Relaxed structures from a DFT study of Pt on Si's site next to interstitial Li in Si (Fd-3m)

They can include metastable forms, forms that only their symmetry keeps from distorting, and reference structures, such as a clean host or a free molecule. Many lattices were held, and may come from another functional. Learned potentials proposed many of the starting structures, and made any amorphous part.

A supercell with the defect (1 Li, 1 Pt and 215 Si atoms, net moment 1 μB), relaxed in HSE06:
217
Lattice="16.3327 0 0 0 0 16.3327 0 -16.3327 0" pbc="T T T"
Si 3.426 -7.531 0.648
Si 0.672 -15.66 0.688
Si 6.13 -15.657 0.676
Si 11.562 -15.658 0.684
Si 8.844 -12.926 0.682
Si 14.276 -12.943 0.691
Si 0.635 -10.179 0.732
Si 6.131 -10.205 0.695
Si 11.564 -10.209 0.68
Si 8.84 -7.49 0.672
Si 14.292 -7.486 0.669
Si 0.691 -4.779 0.671
Si 6.122 -4.773 0.671
Si 11.57 -4.767 0.677
Si 14.293 -2.053 0.681
Si 3.402 -2.047 0.678
Si 8.846 -2.045 0.678
Si 3.454 -12.994 0.761
Si 10.202 -14.294 2.042
Si 15.645 -14.299 2.048
Si 12.919 -11.572 2.044
Si 10.205 -8.845 2.038
Si 2.053 -6.15 2.017
Si 7.486 -6.125 2.037
Si 12.932 -6.125 2.037
Si 4.767 -3.408 2.035
Si 10.211 -3.404 2.037
Si 15.657 -3.417 2.035
Si 2.04 -0.69 2.042
Si 7.489 -0.684 2.04
Si 12.929 -0.688 2.04
Si 4.793 -14.35 2.103
Si 2.034 -11.587 2.075
Si 7.495 -11.568 2.051
Si 4.777 -8.847 2.053
Si 15.613 -8.825 2.081
Si 3.392 -15.679 3.43
Si 8.844 -15.653 3.405
Si 14.286 -15.661 3.407
Si 0.667 -12.945 3.422
Si 6.134 -12.927 3.416
Si 11.561 -12.934 3.406
Si 3.408 -10.207 3.407
Si 8.852 -10.204 3.41
Si 14.276 -10.221 3.417
Si 0.691 -7.485 3.405
Si 6.13 -7.48 3.41
Si 11.571 -7.487 3.397
Si 3.407 -4.777 3.39
Si 8.849 -4.764 3.397
Si 14.293 -4.768 3.4
Si 0.679 -2.053 3.4
Si 6.123 -2.043 3.4
Si 11.568 -2.045 3.402
Si 2.039 -14.298 4.777
Si 7.489 -14.293 4.773
Si 12.926 -14.294 4.766
Si 4.763 -11.57 4.771
Si 10.208 -11.569 4.769
Si 15.647 -11.573 4.776
Si 2.043 -8.85 4.769
Si 7.489 -8.844 4.767
Si 12.927 -8.845 4.766
Si 4.767 -6.122 4.766
Si 10.212 -6.123 4.757
Si 15.655 -6.125 4.762
Si 2.045 -3.411 4.757
Si 7.489 -3.4 4.759
Si 12.932 -3.405 4.762
Si 4.767 -0.691 4.775
Si 10.208 -0.681 4.764
Si 15.653 -0.688 4.763
Si 0.676 -15.66 6.131
Si 6.122 -15.65 6.131
Si 11.566 -15.653 6.127
Si 3.401 -12.931 6.131
Si 8.845 -12.927 6.132
Si 14.284 -12.935 6.132
Si 0.68 -10.209 6.129
Si 6.126 -10.205 6.127
Si 11.572 -10.207 6.122
Si 3.405 -7.484 6.126
Si 8.854 -7.481 6.121
Si 14.295 -7.487 6.123
Si 0.684 -4.767 6.123
Si 6.128 -4.755 6.122
Si 11.571 -4.764 6.123
Si 3.402 -2.042 6.125
Si 8.846 -2.039 6.125
Si 14.291 -2.045 6.126
Si 4.764 -14.286 7.495
Si 10.205 -14.29 7.489
Si 15.65 -14.295 7.49
Si 2.043 -11.567 7.49
Si 7.485 -11.564 7.492
Si 12.924 -11.569 7.487
Si 4.767 -8.842 7.488
Si 10.22 -8.842 7.475
Si 15.654 -8.845 7.489
Si 2.045 -6.123 7.487
Si 7.492 -6.117 7.477
Si 12.936 -6.124 7.483
Si 4.768 -3.387 7.477
Si 10.21 -3.401 7.484
Si 15.655 -3.405 7.484
Si 2.042 -0.679 7.494
Si 7.487 -0.676 7.488
Si 12.929 -0.681 7.486
Si 0.678 -12.929 8.847
Si 3.403 -10.203 8.849
Si 8.864 -10.199 8.83
Si 14.284 -10.206 8.842
Si 6.134 -7.474 8.836
Si 11.574 -7.482 8.843
Si 8.849 -4.757 8.846
Si 14.296 -4.764 8.846
Si 3.408 -4.742 8.825
Si 0.682 -2.047 8.848
Si 6.124 -2.031 8.849
Si 11.568 -2.04 8.847
Si 14.288 -15.654 8.85
Si 3.4 -15.64 8.86
Si 8.842 -15.645 8.851
Si 6.117 -12.918 8.858
Si 11.56 -12.928 8.85
Si 0.688 -7.489 8.851
Si 2.041 -14.266 10.227
Si 7.48 -14.281 10.213
Si 12.92 -14.293 10.205
Si 10.201 -11.564 10.211
Si 15.645 -11.569 10.198
Si 4.766 -11.545 10.225
Si 2.055 -8.841 10.218
Si 7.514 -8.834 10.178
Si 12.929 -8.845 10.207
Si 4.772 -6.089 10.171
Si 10.216 -6.118 10.203
Si 15.657 -6.126 10.208
Si 2.046 -3.405 10.208
Si 7.488 -3.391 10.207
Si 12.934 -3.401 10.205
Si 4.762 -0.671 10.215
Si 10.206 -0.676 10.207
Si 15.652 -0.686 10.204
Si 6.15 -10.162 11.538
Si 3.444 -7.453 11.523
Si 0.684 -15.659 11.562
Si 6.116 -15.635 11.578
Si 11.561 -15.65 11.572
Si 3.392 -12.881 11.605
Si 8.832 -12.916 11.578
Si 14.278 -12.927 11.559
Si 0.674 -10.211 11.56
Si 11.566 -10.205 11.569
Si 8.855 -7.475 11.56
Si 14.291 -7.484 11.567
Si 0.69 -4.774 11.573
Si 6.133 -4.757 11.56
Si 11.573 -4.757 11.567
Si 3.404 -2.041 11.57
Si 8.846 -2.031 11.57
Si 14.293 -2.045 11.571
Si 4.753 -14.265 12.937
Si 10.197 -14.284 12.93
Si 15.592 -14.349 12.899
Si 12.924 -11.57 12.931
Si 7.463 -11.541 12.927
Si 15.652 -8.852 12.919
Si 4.811 -8.777 12.868
Si 10.205 -8.843 12.927
Si 2.067 -6.144 12.916
Si 7.518 -6.093 12.923
Si 12.931 -6.125 12.928
Si 4.767 -3.405 12.927
Si 10.216 -3.389 12.926
Si 15.658 -3.409 12.927
Si 2.042 -0.682 12.932
Si 7.479 -0.67 12.931
Si 12.918 -0.691 12.926
Si 1.998 -11.527 12.982
Si 0.608 -12.992 14.231
Pt 3.491 -10.173 14.21
Si 6.159 -7.459 14.247
Si 14.264 -15.679 14.3
Si 3.405 -15.648 14.288
Si 8.828 -15.633 14.294
Si 6.07 -12.866 14.299
Si 11.562 -12.93 14.292
Si 8.841 -10.202 14.29
Si 14.29 -10.207 14.286
Si 0.734 -7.546 14.272
Si 11.568 -7.485 14.288
Si 3.408 -4.773 14.286
Si 14.309 -4.782 14.288
Si 8.866 -4.744 14.285
Si 0.682 -2.047 14.291
Si 6.124 -2.041 14.289
Si 11.568 -2.042 14.292
Li 2.037 -11.618 15.65
Si 10.202 -11.565 15.649
Si 2.091 -8.957 15.634
Si 12.927 -8.851 15.649
Si 7.471 -8.84 15.638
Si 15.688 -6.159 15.64
Si 4.778 -6.142 15.629
Si 10.206 -6.124 15.649
Si 2.048 -3.411 15.646
Si 7.486 -3.404 15.648
Si 12.938 -3.413 15.649
Si 2.033 -14.308 15.658
Si 7.456 -14.256 15.651
Si 12.918 -14.297 15.653
Si 15.626 -11.587 15.657
Si 4.693 -11.517 15.718
Si 4.761 -0.681 15.651
Si 10.198 -0.675 15.651
Si 15.65 -0.69 15.653

A supercell with the defect (1 Li, 1 Pt and 215 Si atoms, net moment 3 μB), relaxed in HSE06:
217
Lattice="16.3327 0 0 0 0 16.3327 0 -16.3327 0" pbc="T T T"
Si 0.678 -15.65 0.679
Si 6.125 -15.653 0.682
Si 11.568 -15.652 0.683
Si 3.403 -12.929 0.68
Si 8.847 -12.931 0.683
Si 14.291 -12.93 0.683
Si 0.681 -10.208 0.681
Si 6.124 -10.206 0.679
Si 11.57 -10.209 0.681
Si 3.402 -7.486 0.681
Si 8.847 -7.489 0.679
Si 14.292 -7.486 0.68
Si 0.681 -4.764 0.681
Si 6.124 -4.764 0.681
Si 11.569 -4.764 0.68
Si 3.404 -2.042 0.681
Si 8.847 -2.041 0.683
Si 14.294 -2.041 0.678
Si 4.764 -14.29 2.041
Si 10.204 -14.295 2.047
Si 15.651 -14.291 2.043
Si 2.042 -11.57 2.042
Si 7.486 -11.563 2.036
Si 12.929 -11.57 2.043
Si 10.207 -8.851 2.04
Si 4.764 -8.847 2.042
Si 15.653 -8.847 2.042
Si 2.043 -6.124 2.042
Si 7.485 -6.129 2.037
Si 12.931 -6.125 2.04
Si 4.766 -3.401 2.044
Si 10.209 -3.403 2.041
Si 15.655 -3.402 2.04
Si 2.036 -0.681 2.035
Si 7.485 -0.681 2.044
Si 12.934 -0.681 2.037
Si 3.392 -15.65 3.391
Si 8.844 -15.657 3.41
Si 14.289 -15.652 3.404
Si 0.68 -12.93 3.403
Si 6.125 -12.921 3.393
Si 11.567 -12.931 3.404
Si 3.403 -10.207 3.402
Si 8.847 -10.21 3.404
Si 14.291 -10.21 3.402
Si 0.682 -7.486 3.402
Si 6.124 -7.485 3.403
Si 11.572 -7.492 3.397
Si 3.403 -4.762 3.403
Si 8.845 -4.767 3.395
Si 14.296 -4.765 3.398
Si 0.682 -2.042 3.403
Si 6.125 -2.041 3.407
Si 11.571 -2.038 3.395
Si 2.041 -14.291 4.763
Si 7.48 -14.285 4.757
Si 12.927 -14.292 4.766
Si 4.764 -11.569 4.762
Si 10.204 -11.574 4.768
Si 15.652 -11.57 4.764
Si 12.93 -8.85 4.763
Si 2.042 -8.846 4.763
Si 7.485 -8.848 4.763
Si 4.764 -6.123 4.764
Si 10.203 -6.135 4.751
Si 15.655 -6.125 4.763
Si 2.045 -3.4 4.767
Si 7.492 -3.404 4.763
Si 12.939 -3.395 4.751
Si 4.751 -0.679 4.753
Si 10.207 -0.69 4.768
Si 15.653 -0.679 4.763
Si 0.681 -15.652 6.125
Si 11.559 -15.65 6.124
Si 6.079 -15.614 6.085
Si 3.392 -12.919 6.122
Si 8.845 -12.939 6.129
Si 14.29 -12.93 6.125
Si 0.678 -10.206 6.123
Si 6.125 -10.209 6.125
Si 11.569 -10.21 6.124
Si 3.403 -7.485 6.124
Si 8.847 -7.489 6.125
Si 14.299 -7.494 6.121
Si 0.682 -4.764 6.124
Si 6.122 -4.756 6.121
Si 11.611 -4.806 6.09
Si 3.408 -2.042 6.128
Si 8.826 -2.026 6.122
Si 14.293 -2.04 6.126
Si 10.251 -3.446 7.42
Pt 7.448 -0.631 7.433
Si 4.752 -14.28 7.483
Si 10.206 -14.296 7.497
Si 15.654 -14.289 7.485
Si 2.036 -11.562 7.486
Si 7.486 -11.572 7.485
Si 12.934 -11.565 7.486
Si 10.207 -8.85 7.485
Si 4.764 -8.847 7.484
Si 15.655 -8.848 7.487
Si 2.04 -6.126 7.486
Si 7.477 -6.125 7.477
Si 12.946 -6.14 7.492
Si 4.77 -3.399 7.493
Si 15.656 -3.401 7.485
Si 2.045 -0.68 7.485
Si 12.931 -0.67 7.478
Si 3.407 -15.653 8.846
Si 8.824 -15.652 8.83
Si 14.295 -15.652 8.847
Si 0.682 -12.929 8.847
Si 6.126 -12.935 8.846
Si 11.571 -12.924 8.844
Si 3.404 -10.208 8.847
Si 8.846 -10.211 8.846
Si 14.293 -10.205 8.847
Si 0.68 -7.485 8.846
Si 6.125 -7.488 8.847
Si 11.568 -7.489 8.846
Si 3.399 -4.763 8.844
Si 8.844 -4.774 8.844
Si 14.295 -4.761 8.846
Si 0.684 -2.04 8.846
Si 6.13 -2.01 8.818
Si 11.58 -2.039 8.843
Li 8.859 -2.05 8.851
Si 2.045 -14.293 10.206
Si 7.493 -14.291 10.21
Si 12.941 -14.278 10.202
Si 4.766 -11.571 10.206
Si 10.209 -11.569 10.208
Si 15.655 -11.566 10.207
Si 2.04 -8.848 10.207
Si 7.485 -8.85 10.207
Si 12.931 -8.847 10.209
Si 4.752 -6.133 10.202
Si 10.211 -6.125 10.21
Si 15.654 -6.124 10.208
Si 2.043 -3.402 10.208
Si 7.418 -3.441 10.245
Si 12.93 -3.405 10.211
Si 4.768 -0.686 10.205
Si 15.656 -0.679 10.208
Si 10.252 -0.614 10.25
Si 0.683 -15.65 11.57
Si 6.123 -15.649 11.561
Si 11.613 -15.617 11.611
Si 3.403 -12.93 11.568
Si 8.845 -12.923 11.573
Si 14.297 -12.924 11.571
Si 0.681 -10.207 11.569
Si 6.124 -10.209 11.57
Si 11.57 -10.208 11.569
Si 3.398 -7.491 11.571
Si 8.846 -7.489 11.568
Si 14.292 -7.485 11.568
Si 0.682 -4.763 11.568
Si 6.093 -4.804 11.608
Si 11.571 -4.766 11.571
Si 3.399 -2.038 11.569
Si 8.844 -2.039 11.576
Si 14.295 -2.041 11.567
Si 4.765 -14.292 12.928
Si 10.203 -14.279 12.94
Si 15.655 -14.29 12.931
Si 2.043 -11.569 12.929
Si 7.485 -11.565 12.935
Si 12.931 -11.568 12.931
Si 4.763 -8.848 12.93
Si 10.209 -8.847 12.93
Si 15.653 -8.847 12.93
Si 2.041 -6.125 12.93
Si 7.491 -6.14 12.945
Si 12.933 -6.127 12.932
Si 4.753 -3.397 12.938
Si 10.21 -3.405 12.929
Si 15.654 -3.403 12.93
Si 2.04 -0.68 12.932
Si 7.479 -0.672 12.929
Si 12.947 -0.687 12.946
Si 3.403 -15.651 14.29
Si 8.847 -15.653 14.294
Si 14.299 -15.648 14.3
Si 0.682 -12.929 14.292
Si 6.124 -12.93 14.291
Si 11.572 -12.925 14.298
Si 3.402 -10.208 14.291
Si 8.848 -10.206 14.294
Si 14.292 -10.207 14.292
Si 0.681 -7.486 14.292
Si 6.122 -7.493 14.298
Si 11.57 -7.487 14.292
Si 3.398 -4.766 14.296
Si 8.846 -4.762 14.293
Si 14.293 -4.763 14.291
Si 0.681 -2.041 14.292
Si 6.126 -2.042 14.292
Si 11.568 -2.042 14.294
Si 2.042 -14.291 15.652
Si 7.485 -14.29 15.653
Si 12.93 -14.291 15.656
Si 4.764 -11.569 15.652
Si 10.207 -11.568 15.656
Si 15.653 -11.569 15.653
Si 2.042 -8.847 15.653
Si 7.486 -8.849 15.654
Si 12.931 -8.848 15.653
Si 4.763 -6.125 15.654
Si 10.209 -6.126 15.652
Si 15.653 -6.125 15.653
Si 2.041 -3.402 15.654
Si 7.486 -3.402 15.655
Si 12.931 -3.404 15.652
Si 4.764 -0.679 15.652
Si 10.208 -0.68 15.655
Si 15.656 -0.682 15.654
